{"compound": "F₂ adsorbate on a fluorinated anatase TiO₂(101) slab with 5.2 nm⁻² terminal F and 5.2 nm⁻² bridging F", "system": "molecular adsorption, coverage 0.86 nm⁻²", "method": "r2SCAN+rVV10", "remark": "at best metastable, as a reacted form is lower in r2SCAN+rVV10", "slab deformation energy [eV]": 0.00, "E(adsorbate in adsorbed geometry) − E(relaxed free adsorbate) [eV]": 0.00, "adsorbate-slab interaction energy, excluding deformation energies [eV]": -0.16, "non-local van der Waals contribution to the adsorption energy [eV]": -0.10, "zero-point vibrational energy difference upon adsorption [eV]": 0.02, "highest harmonic wavenumber of the adsorbate [cm-1]": 1037}